First-principles data

At the LAK on r²SCAN geometries level, a Ga atom (bonded to 4 O; 3.87 Å from the defect) at interstitial H (charge -1; as H on metal; nearest metals Ga at 1.6 Å, Zn at 2.4 Å, Ga at 3.3 Å, Zn at 3.4 Å and Zn at 3.5 Å) in a-InGaZnO₄ at a low density of 4.75 g/cm³ (remark: such values missed their lab check; a learned potential made the glass; usually not the lowest form at this charge) shows a ⁷¹Ga quadrupole coupling C_Q (eQV_zz/h) of 16.8 MHz.